Simulation summary

Fe7Ti5O18 (space group P1)
functional: r2SCAN+U
volumetric mass density: 4.83 g/cm^3
decomposition energy ΔEd (compound minus competing phases): 11 meV atom⁻¹

monoclinic Ga2Si2O7 (space group No. 14)
functional: HSE06
calculated bandgap: 5.8 eV

monoclinic Gd2PtGe2 (space group No. 12)
functional: r2SCAN
volume per atom: 21 Å3/atom

orthorhombic Sc3NiAs2 (space group No. 62)
functional: r2SCAN
magnetic moment per atom: 0.0 μB per atom

tetragonal Ti2Si (space group No. 140), (3 3 2) slab
functional: r2SCAN
surface energy per unit area: 2.4 J/m2

rhombohedral ordered Zr0.75Ti0.25N (space group No. 166)
functional: PBEsol
bulk modulus K: 273 GPa

tetragonal Ra3Ga2O5F2 (space group No. 139)
functional: HSE06
calculated minimum vertical gap between the valence and conduction bands: 3.24 eV

B2 MnNi (space group No. 221)
functional: r2SCAN
ΔEf: -0.3 eV atom⁻¹

triclinic TlTeSe2 (space group No. 2)
functional: r2SCAN+rVV10
ΔEf: -0.2 eV atom⁻¹

hexagonal K2S2 (space group No. 189)
functional: HSE06
calculated bandgap: 2.6 eV

orthorhombic Rh6CuGa5 (space group No. 65)
functional: r2SCAN
volume per atom: 13 Å3/atom

trigonal Ca5Bi2Te2S6 (space group No. 164)
functional: r2SCAN+rVV10
volumetric mass density: 4.55 g/cm^3
decomposition energy ΔEd (compound minus competing phases): 22 meV atom⁻¹
cohesive energy per atom: 4.39 eV atom⁻¹